* Si dangling bond back-bonded to three O atoms near the interface of SiO₂ on Si₀.₅Ge₀.₅(001) strained to Si, 3.6 Å into the amorphous SiO2 from interface 2, total charge 0, reaction: Si-H + H′2 → Si-H′ + HH′: RPBE (remark: one path at one site in one model; an end point may not be fully relaxed; the path dips below its end; the same calculation in HSE06 missed its lab check) E_FS relative to isolated neutral passivated site + H₂(g) 0.30 eV
* an As dangling bond (backed by two Ga) near the interface of Al2O3 on As-terminated GaAs(001), 0.7 Å into the GaAs from interface 1, the upper As-terminated (001) face of GaAs against Al2O3, total charge 0, reaction: As-H + H′2 → As-H′ + HH′: HSE06 hybrid DFT (remark: one path at one site in one model; an end point may not be fully relaxed; not checked against measurements) E_FS relative to isolated neutral passivated site + H₂(g) 0.38 eV